{"compound": "SrPd7Sb2P2", "space_group": "C2/m", "method": "r2SCAN", "reflectance (450 nm) [%]": 43, "reflectance (550 nm) [%]": 50, "reflectance (633 nm) [%]": 56, "reflectance (650 nm) [%]": 57}
{"compound": "C4H6O3S2", "space_group": "P2_1/c", "method": "r2SCAN+rVV10 shifted to the HSE06 gap", "refractive index at 589 nm (at 38° from c)": 1.65, "refractive index at 589 nm (at 35° from a)": 1.86, "refractive index at 589 nm (along b)": 1.93}
{"compound": "YMg2P2", "space_group": "P-3m1", "method": "r2SCAN", "absorption of a small sphere in water (400 to 700 nm) [μm²/μm³]": 7.3, "absorption of a small sphere in water (700 to 1350 nm) [μm²/μm³]": 19}
{"compound": "Y3MgPd12", "space_group": "P4/mmm", "method": "r2SCAN", "electrons per atom (filled shells, Y 4d)": 2.0, "band centre from the Fermi level (filled shells, Y 4d) [eV]": -2.79, "electrons per atom (filled shells, Pd 4d)": 9.4, "band centre from the Fermi level (filled shells, Pd 4d) [eV]": -2.55}
{"compound": "Pt2TaAl", "space_group": "P4/mmm", "method": "r2SCAN", "reflectance (450 nm) [%]": 42, "reflectance (550 nm) [%]": 47, "reflectance (633 nm) [%]": 55, "reflectance (650 nm) [%]": 58}
{"compound": "Y3Ir2PdSn3", "space_group": "P-62m", "method": "r2SCAN", "wavelength (dip in reflectance) [nm]": 450, "reflectance (dip in reflectance) [%]": 42}
{"compound": "ScNi2Cu", "space_group": "P4/mmm", "method": "r2SCAN", "permittivity at 633 nm (ε1)": -3.2, "permittivity at 633 nm (ε2)": 34}
{"compound": "KHgCo2Cl8", "space_group": "P-1", "method": "r2SCAN+U+rVV10", "energy above hull [meV/atom]": 104, "density [g/cm³]": 3.52, "formation energy with spin-orbit coupling [eV/atom]": -1.009}
{"compound": "LaSc2Zn3", "space_group": "P4/mmm", "method": "r2SCAN", "colour CIELAB (L*)": 78, "colour CIELAB (a*)": -1, "colour CIELAB (b*)": -3, "colour CIELAB (C*)": 3}
{"compound": "Sc2NiAu", "space_group": "P4/mmm", "method": "r2SCAN", "states at the Fermi level [per eV per atom]": 0.68}
{"compound": "LaAgO2", "space_group": "P6_3/mmc", "method": "r2SCAN", "bulk modulus [GPa]": 99}
{"compound": "BiRh2Te2", "space_group": "P6_3/mmc", "method": "r2SCAN+rVV10", "interband ε2 (3 eV)": 11, "interband ε2 (5 eV)": 4.8}
{"compound": "CoPSe", "space_group": "Pca21", "method": "r2SCAN", "elastic constant (C44) [GPa]": 101, "elastic constant (C55) [GPa]": 104, "elastic constant (C66) [GPa]": 102}
{"compound": "Ca4Pu3RuN8", "space_group": "R-3m", "method": "r2SCAN", "mean Bader charge (Ca) [e]": 1.44, "mean Bader charge (Pu) [e]": 1.99, "mean Bader charge (Ru) [e]": 0.98, "mean Bader charge (N) [e]": -1.59}
{"compound": "ordered Zr0.25Ti0.75N", "space_group": "Cmmm", "method": "r2SCAN", "absorption of a small sphere in water (400 to 700 nm) [μm²/μm³]": 48, "absorption of a small sphere in water (700 to 1350 nm) [μm²/μm³]": 1.5}
{"compound": "TmCu2Ge2", "space_group": "I4/mmm", "method": "r2SCAN", "permittivity at 633 nm (ε1)": -1.9, "permittivity at 633 nm (ε2)": 16}
{"compound": "K2Cu2PaSe4", "space_group": "C2/m", "method": "HSE06", "theoretical least direct gap [eV]": 1.64}
{"compound": "Mg14ZrNi", "space_group": "P-6m2", "method": "r2SCAN", "reflectance (450 nm) [%]": 71, "reflectance (550 nm) [%]": 73, "reflectance (633 nm) [%]": 74, "reflectance (650 nm) [%]": 74}
{"compound": "CdBeS2", "space_group": "I-42d", "method": "r2SCAN shifted to the HSE06 gap", "refractive index at long wavelengths": 2.30, "electronic permittivity": 5.28, "refractive index at 589 nm": 2.39, "birefringence at long wavelengths": 0.076, "birefringence at 589 nm": 0.087, "Abbe number": 20}
{"compound": "La6GeAs3Cl2", "space_group": "C2/m", "method": "r2SCAN+rVV10", "mean Bader basin volume (La) [Å³]": 24.1, "mean Bader basin volume (Ge) [Å³]": 37.3, "mean Bader basin volume (As) [Å³]": 34.6, "mean Bader basin volume (Cl) [Å³]": 28.0}
{"compound": "ordered PdSn0.5Si0.5", "space_group": "P2_1/m", "method": "r2SCAN", "reflectance (450 nm) [%]": 51, "reflectance (550 nm) [%]": 56, "reflectance (633 nm) [%]": 57, "reflectance (650 nm) [%]": 57}
{"compound": "ordered AgGa0.5Al0.5Se2", "space_group": "I-4", "method": "r2SCAN+rVV10", "electron density of states mass [m_e]": 0.14, "effective density of conduction states at 300 K [per cm³]": 1.3e+18, "distance to the next conduction band [eV]": 1.39, "hole mass [m_e]": 0.79, "hole density of states mass [m_e]": 0.93, "effective density of valence states at 300 K [per cm³]": 2.2e+19}
{"compound": "K3CaIrO6", "space_group": "R-3c", "method": "r2SCAN", "states at Fermi level with spin-orbit coupling [per eV per atom]": 0.54, "cohesive energy with spin-orbit coupling [eV/atom]": 4.20}
{"compound": "YbGa2", "space_group": "P63/mmc", "method": "r2SCAN", "interband ε2 (3 eV)": 15, "interband ε2 (5 eV)": 8.0}